compound; space group; system; theory; remark; result
Zr2NiPt; Pmc2_1; -; r2SCAN meta-GGA; -; N(E) within ~0.2 eV of E_F 0.727 states/eV per atom
LaSH; P-6m2; on the lattice of YSH; HSE06 hybrid DFT; -; calculated smallest direct gap 3.009 eV
MgPb4Zn2Te7; Imm2; -; HSE06 hybrid DFT; -; calculated VBM–CBM gap 0.80 eV
Mn2AlPt; P4/mmm; -; LAK; not the ground state; "N(E) within ~0.2 eV of E_F 0.362 states/eV per atom; Fermi velocity averaged over the Fermi surface 5.598 10⁵ m/s; spin polarization around the Fermi energy -15.15 %; maximum local spin moment 3.847 Bohr magnetons"
ZnAlSbS; R3m; -; r2SCAN meta-GGA; -; atomic volume 24.7 Å³ per atom
Ta3TiC2Pb2; P3m1; -; RPA@r2SCAN; -; formation energy per atom -0.38 eV/atom
KSmS2; R-3m; -; MACE-MPA-0 (machine-learned potential); -; "elastic stiffness coefficient c44 22.16 GPa; Poisson's ratio (Voigt–Reuss–Hill average) 0.232; polycrystalline longitudinal sound velocity 4.278 km s⁻¹; shear sound speed (polycrystalline) 2.529 km s⁻¹; Debye temperature (elastic) 276.3 K"
cesium hexachloroplutonate(IV); P-3m1; -; PET-OMat-S (machine-learned potential); -; lowest zone-center optical phonon frequency (negative if imaginary) 30.95 1/cm